Calculated properties

We ran r²SCAN on AuCuGa2O4 (space group P-6m2, hexagonal) and found that its electron effective mass is 0.46 m_e.

We ran GGA-PBEsol on Ga2BP3 (space group I-4m2, tetragonal) (constrained to the Al2BP3 lattice) and found that its electron effective mass is 0.33 m_e.

When SbPO4 (space group Cmcm, orthorhombic) is calculated with r2SCAN+D3(BJ) (remark: doubtful), the electron effective mass is 0.70 m_e.

When RbLi2As (space group Fm-3m) is calculated with GGA-PBEsol, the electron effective mass is 0.15 m_e.

When Li2RbPSe3S (space group Cm, monoclinic) is calculated with r²SCAN, the electron effective mass is 0.62 m_e.

When CaBi2S4 (space group R-3m, rhombohedral) is calculated with mBEEF, the electron effective mass is 0.34 m_e.

When BeZn2CdSeTe3 (space group Pm, monoclinic) is calculated with AM05+U, the electron effective mass is 0.13 m_e.

When NaTlCaS2 (space group C2/m, monoclinic) is calculated with LDA, the electron effective mass is 0.48 m_e.

When K2ThSnSe2S2 (space group P2/m, monoclinic) is calculated with GGA-PBEsol, the electron effective mass is 0.75 m_e.

When Ca4SbTe2Cl (space group I4/mmm, tetragonal) is calculated with AM05 (remark: doubtful), the electron effective mass is 0.35 m_e.

When PdO2 (space group P-3m1, trigonal) is calculated with LDA (remark: doubtful: it relaxed to a cell whose proportions differ from the given one's by over 8%), the electron effective mass is 0.69 m_e.

We ran r²SCAN on Rb2KI3 (space group P-3m1, trigonal) and found that its electron effective mass is 0.34 m_e.